First-principles data

## Pd₃SeTe₃ (space group Cm)
SG4 results
remark: doubtful: it includes the strain energy of another functional's geometry
E_mix (ref. Pd₃Te₄ and Pd₃Se₄, both C2/m): 8.234 meV per atom